r2SCAN+rVV10 gives the reaction O-H* + MoO2Cl2 → O-MoO2Cl* + HCl (first ligand exchange) on hydroxylated bixbyite In₂O₃(111) surface with a bridging OH density of 3.4 nm⁻² (1.78 nm² slab cell) a H-Cl distance at the transition state (a bond that the reaction forms) of 1.42 Å, a Mo-O distance at the transition state (a bond that the reaction forms) of 1.81 Å, a O-H distance at the transition state (a bond that the reaction breaks) of 1.38 Å, a Mo-Cl distance at the transition state (a bond that the reaction breaks) of 3.50 Å and a lower bound on the transition state's imaginary frequency of 96 cm-1.
r2SCAN+rVV10 predicts that the reaction O-H* + (O)2AlCl* → (O)3Al* + HCl (later ligand exchange; following O-H* + AlCl3 → O-AlCl2* + HCl and then O-H* + O-AlCl2* → (O)2AlCl* + HCl; the grafted Al is bonded to two O and one OH of the surface) on hydroxylated α-Al₂O₃(0001) with 15.3 bridging OH/nm² (1.37 nm² slab cell) (remark: the saddle covers only part of the step) has a H-Cl distance at the transition state (a bond that the reaction forms) of 1.73 Å, a O-H distance at the transition state (a bond that the reaction breaks) of 1.07 Å, a Al-Cl distance at the transition state (a bond that the reaction breaks) of 3.19 Å and a lower bound on the transition state's imaginary frequency of 164 cm-1.
r2SCAN+rVV10 gives the reaction Cl* + BuSH → SBu* + HCl (BuSH = butanethiol) on 2×1-reconstructed Si(100) with both atoms of each dimer terminated by one Cl apiece (lateral cell area: 1.18 nm²) (remark: the saddle covers only part of the step) a H-Cl distance at the transition state (a bond that the reaction forms) of 2.41 Å, a S-Si distance at the transition state (a bond that the reaction forms) of 2.31 Å, a Cl-Si distance at the transition state (a bond that the reaction breaks) of 2.80 Å, a H-S distance at the transition state (a bond that the reaction breaks) of 1.35 Å, a lower bound on the transition state's imaginary frequency of 65 cm-1 and a zero-point correction to the transition-state energy (relative to the separated reactants) of 0.05 eV.
r2SCAN+rVV10 gives the reaction O-H* + SiH2Cl2 → O-SiH2Cl* + HCl (first ligand exchange) on hydroxylated wurtzite ZnO(0001), with 5.6 bridging OH per nm² (1.08 nm² cell) (remark: the polar slab has an unscreened field; the saddle covers only part of the step) a H-Cl distance at the transition state (a bond that the reaction forms) of 2.23 Å, a Si-O distance at the transition state (a bond that the reaction forms) of 1.66 Å, a O-H distance at the transition state (a bond that the reaction breaks) of 0.98 Å, a Si-Cl distance at the transition state (a bond that the reaction breaks) of 2.82 Å and a lower bound on the transition state's imaginary frequency of 110 cm-1.
r2SCAN+rVV10 predicts that the reaction Ta-O-H* + HfCl4 → Ta-O-HfCl3* + HCl (next cycle's ligand exchange; following O-H* + TaCl5 → O-TaCl4* + HCl and then O-TaCl4* + H2O → O-TaCl3(OH)* + HCl and then O-TaCl3(OH)* + H2O → O-TaCl2(OH)2* + HCl and then O-TaCl2(OH)2* + H2O → O-TaCl(OH)3* + HCl and then O-TaCl(OH)3* + H2O → O-Ta(OH)4* + HCl; the grafted Ta is bonded to one O and one OH of the surface) on α-cristobalite SiO₂(101) terminated by 4.9 non-geminal single silanol groups per nm² (1.63 nm² slab cell) has a H-Cl distance at the transition state (a bond that the reaction forms) of 1.43 Å, a Hf-O distance at the transition state (a bond that the reaction forms) of 2.17 Å, a O-H distance at the transition state (a bond that the reaction breaks) of 1.39 Å, a Hf-Cl distance at the transition state (a bond that the reaction breaks) of 2.77 Å and a lower bound on the transition state's imaginary frequency of 415 cm-1.
r2SCAN+rVV10 gives the reaction O-H* + MoCl5 → O-MoCl4* + HCl on Cu₂O(100) model of the Cu native oxide, with 5.6 bridging OH sites per nm² (lateral cell area: 1.43 nm²) a H-Cl distance at the transition state (a bond that the reaction forms) of 1.38 Å, a Mo-O distance at the transition state (a bond that the reaction forms) of 1.98 Å, a O-H distance at the transition state (a bond that the reaction breaks) of 1.51 Å, a Mo-Cl distance at the transition state (a bond that the reaction breaks) of 2.78 Å, a lower bound on the transition state's imaginary frequency of 298 cm-1 and a zero-point correction to the transition-state energy (relative to the separated reactants) of -0.14 eV.
r2SCAN+rVV10 predicts that the reaction Cl* + BuSH → SBu* + HCl (BuSH = butanethiol) on chlorinated m-HfO₂(1̄11) (2.3 terminal Cl/nm², 6.9 bridging Cl/nm²) (lateral cell area: 1.31 nm²) (remark: includes the strain of a crowded layer) has a H-Cl distance at the transition state (a bond that the reaction forms) of 1.71 Å, a S-Hf distance at the transition state (a bond that the reaction forms) of 2.82 Å, a H-S distance at the transition state (a bond that the reaction breaks) of 1.46 Å, a Cl-Hf distance at the transition state (a bond that the reaction breaks) of 3.65 Å, a lower bound on the transition state's imaginary frequency of 87 cm-1 and a zero-point correction to the transition-state energy (relative to the separated reactants) of 0.00 eV.
r2SCAN+rVV10 gives the reaction O-H* + MoO2Cl2 → O-MoO2Cl* + HCl (first ligand exchange) on hydroxylated hexagonal La2O3(0001), with 10.0 OH per nm² (1.20 nm² cell) (remark: the saddle covers only a later part of the step; the saddle may be that of another motion) a H-Cl distance at the transition state (a bond that the reaction forms) of 1.29 Å, a Mo-O distance at the transition state (a bond that the reaction forms) of 1.76 Å, a O-H distance at the transition state (a bond that the reaction breaks) of 3.07 Å, a Mo-Cl distance at the transition state (a bond that the reaction breaks) of 4.92 Å and a lower bound on the transition state's imaginary frequency of 144 cm-1.
r2SCAN+rVV10 gives the reaction O-HfCl3* + H2O → O-HfCl2(OH)* + HCl (co-reactant's ligand exchange; following O-H* + HfCl4 → O-HfCl3* + HCl; the grafted Hf is bonded to two O and one OH of the surface) on m-ZrO₂(1̄11) surface hydroxylated with 4.5 bridge-bonded OH per nm² (1.33 nm² slab cell) (remark: the saddle covers only part of the step) a H-Cl distance at the transition state (a bond that the reaction forms) of 1.94 Å, a Hf-O distance at the transition state (a bond that the reaction forms) of 2.23 Å, a O-H distance at the transition state (a bond that the reaction breaks) of 1.01 Å, a Hf-Cl distance at the transition state (a bond that the reaction breaks) of 3.46 Å and a lower bound on the transition state's imaginary frequency of 76 cm-1.
r2SCAN+rVV10 gives the reaction O-H* + MoOCl4 → O-MoOCl3* + HCl on (0001)-oriented 4H-SiC whose topmost Si atoms each carry one OH (lateral cell area: 0.98 nm²) (remark: on the hexagonally stacked one of this polytype's two terraces) a H-Cl distance at the transition state (a bond that the reaction forms) of 1.37 Å, a Mo-O distance at the transition state (a bond that the reaction forms) of 1.93 Å, a O-H distance at the transition state (a bond that the reaction breaks) of 1.50 Å, a Mo-Cl distance at the transition state (a bond that the reaction breaks) of 2.89 Å, a lower bound on the transition state's imaginary frequency of 50 cm-1 and a zero-point correction to the transition-state energy (relative to the separated reactants) of -0.10 eV.
r2SCAN+rVV10 predicts that the reaction O-H* + HfCl4 → O-HfCl3* + HCl (first ligand exchange) on a-Ta₂O₅ slab with a surface OH concentration of 4.7 per nm² (periodic cell with a 1.27 nm² cross section) (remark: one patch of a glass that a learned potential made) has a H-Cl distance at the transition state (a bond that the reaction forms) of 1.44 Å, a Hf-O distance at the transition state (a bond that the reaction forms) of 2.04 Å, a O-H distance at the transition state (a bond that the reaction breaks) of 1.38 Å, a Hf-Cl distance at the transition state (a bond that the reaction breaks) of 2.88 Å and a lower bound on the transition state's imaginary frequency of 410 cm-1.
r2SCAN+rVV10 predicts that the reaction H(g) + Cl* → HCl(g) (abstraction by a radical) at a surface Ge atom on Cl-covered Ge(001)-2×1 (2.56 nm² cell) has a H-Cl distance at the transition state (a bond that the reaction forms) of 1.96 Å, a Ge-Cl distance at the transition state (a bond that the reaction breaks) of 2.21 Å and a lower bound on the transition state's imaginary frequency of 431 cm-1.